First-principles data

Formula; Space group; System; Functional; Remark; Calculated VBM–CBM gap [eV]
AlIn2Ga3As6(10-10) slab; P31m; film 12.3 angstroms in thickness; GLLB-SC; -; 1.85
Li4CdP2; R-3m; -; HSE06@PBE; -; 1.25
Li5NCl2; P2/m; -; HSE06@PBE; -; 3.10
TlGaGe2Te2; R3m; -; r²SCAN+rVV10; doubtful: so small a gap may close between the k-points; 0.05